Q: What does r2SCAN+U+rVV10 shifted to the HSE06 gap give for CoHfCl6 (space group C2/c)?
A: The direct optical absorption onset E_onset at 1 μm⁻¹ is 4.41 eV, the calculated E_onset − Eg is 0.08 eV, the direct optical absorption onset E_onset at 10 μm⁻¹ is 5.24 eV, the optical absorption coefficient for vertical transitions at a wavelength of 589 nm is 0.00 per μm and the ideal PCE at 0.5 μm absorber thickness (direct transitions only) is 0.0 %.

Task: estimate the r2SCAN shifted to the HSE06 gap result for Rb2Cr4O13 (space group P2_1/c, monoclinic).
Answer: direct optical absorption onset E_onset at 1 μm⁻¹ 3.74 eV, calculated E_onset − Eg 0.45 eV, direct optical absorption onset E_onset at 10 μm⁻¹ 3.86 eV, optical absorption coefficient for vertical transitions at a wavelength of 589 nm 0.00 per μm and ideal PCE at 0.5 μm absorber thickness (direct transitions only) 1.1 %

Q: What does r2SCAN shifted to the HSE06 gap give for CaGeO3 (space group R-3, rhombohedral)?
A: The direct optical absorption onset E_onset at 1 μm⁻¹ is 6.16 eV, the calculated E_onset − Eg is 0.38 eV, the direct optical absorption onset E_onset at 10 μm⁻¹ is 6.56 eV, the optical absorption coefficient for vertical transitions at a wavelength of 589 nm is 0.00 per μm and the ideal PCE at 0.5 μm absorber thickness (direct transitions only) is 0.0 %.

Task: estimate the r2SCAN shifted to the HSE06 gap result for RbInP2O7 (space group P2_1/c, monoclinic).
Answer: direct optical absorption onset E_onset at 1 μm⁻¹ 6.92 eV, calculated E_onset − Eg 0.91 eV, direct optical absorption onset E_onset at 10 μm⁻¹ 7.67 eV, optical absorption coefficient for vertical transitions at a wavelength of 589 nm 0.00 per μm and ideal PCE at 0.5 μm absorber thickness (direct transitions only) 0.0 %

Task: estimate the r2SCAN shifted to the HSE06 gap result for CaAl2F8 (space group C2/c, monoclinic).
Answer: direct optical absorption onset E_onset at 1 μm⁻¹ 9.98 eV, calculated E_onset − Eg 0.20 eV, direct optical absorption onset E_onset at 10 μm⁻¹ 10.90 eV, optical absorption coefficient for vertical transitions at a wavelength of 589 nm 0.00 per μm and ideal PCE at 0.5 μm absorber thickness (direct transitions only) 0.0 %

Q: What does r2SCAN+rVV10 shifted to the HSE06 gap give for PbBrCl (space group R-3m, rhombohedral)?
A: The direct optical absorption onset E_onset at 1 μm⁻¹ is 3.90 eV, the calculated E_onset − Eg is 0.41 eV, the direct optical absorption onset E_onset at 10 μm⁻¹ is 4.60 eV, the optical absorption coefficient for vertical transitions at a wavelength of 589 nm is 0.00 per μm and the ideal PCE at 0.5 μm absorber thickness (direct transitions only) is 0.3 %.

Task: estimate the r2SCAN+rVV10 shifted to the HSE06 gap result for SrB2H6 (space group R3m).
Answer: direct optical absorption onset E_onset at 1 μm⁻¹ 5.64 eV, calculated E_onset − Eg 0.01 eV, direct optical absorption onset E_onset at 10 μm⁻¹ 6.20 eV, optical absorption coefficient for vertical transitions at a wavelength of 589 nm 0.00 per μm and ideal PCE at 0.5 μm absorber thickness (direct transitions only) 0.0 %

Q: What does r2SCAN shifted to the HSE06 gap + SOC give for NaLi2I2Br (space group Cmc21)?
A: The direct optical absorption onset E_onset at 1 μm⁻¹ is 4.93 eV, the calculated E_onset − Eg is 0.06 eV, the direct optical absorption onset E_onset at 10 μm⁻¹ is 6.03 eV, the optical absorption coefficient for vertical transitions at a wavelength of 589 nm is 0.00 per μm and the ideal PCE at 0.5 μm absorber thickness (direct transitions only) is 0.0 %.

Q: What does r2SCAN+rVV10 shifted to the HSE06 gap give for TaF5 (space group C2/c)?
A: The direct optical absorption onset E_onset at 1 μm⁻¹ is 7.50 eV, the calculated E_onset − Eg is 0.20 eV, the direct optical absorption onset E_onset at 10 μm⁻¹ is 7.82 eV, the optical absorption coefficient for vertical transitions at a wavelength of 589 nm is 0.00 per μm and the ideal PCE at 0.5 μm absorber thickness (direct transitions only) is 0.0 %.

Task: estimate the r2SCAN shifted to the HSE06 gap result for Zn2SnSiN4 (space group I-4).
Answer: direct optical absorption onset E_onset at 1 μm⁻¹ 2.89 eV, calculated E_onset − Eg 0.12 eV, direct optical absorption onset E_onset at 10 μm⁻¹ 3.78 eV, optical absorption coefficient for vertical transitions at a wavelength of 589 nm 0.00 per μm and ideal PCE at 0.5 μm absorber thickness (direct transitions only) 5.5 %

Task: estimate the r2SCAN shifted to the HSE06 gap result for KCuP2O6 (space group C2/c, monoclinic).
Answer: direct optical absorption onset E_onset at 1 μm⁻¹ 5.11 eV, calculated E_onset − Eg 0.48 eV, direct optical absorption onset E_onset at 10 μm⁻¹ 6.93 eV, optical absorption coefficient for vertical transitions at a wavelength of 589 nm 0.00 per μm and ideal PCE at 0.5 μm absorber thickness (direct transitions only) 0.0 %

Task: estimate the r2SCAN shifted to the HSE06 gap result for CuMgO2 (space group I4_1/amd, tetragonal).
Answer: direct optical absorption onset E_onset at 1 μm⁻¹ 3.14 eV, calculated E_onset − Eg 0.09 eV, direct optical absorption onset E_onset at 10 μm⁻¹ 3.33 eV, optical absorption coefficient for vertical transitions at a wavelength of 589 nm 0.00 per μm and ideal PCE at 0.5 μm absorber thickness (direct transitions only) 3.3 %